compound, case, theory, remark, result
the gas-phase reaction Si(NMe2)3(OtBu) → Si(NMe2)3(OH) + Me2C=CH2, -, CCSD(T)//PBE0-D3(BJ), not checked against measurements, enthalpy of activation at 298 K (one step) 246.3 kJ mol⁻¹
W on In's site with added H near the interface of amorphous Al2O3 on amorphous In3GaZn2O8, 2.5 Å into the amorphous In3GaZn2O8 from interface 1, r2SCAN meta-GGA, one site in one model; includes a wider rearrangement of the stack; its depth differs with its charge; not checked against measurements, "passivation reaction energy referenced to H2 molecules, with the Fermi level at mid-gap of amorphous In3GaZn2O8 (negative = exothermic) -2.31 eV"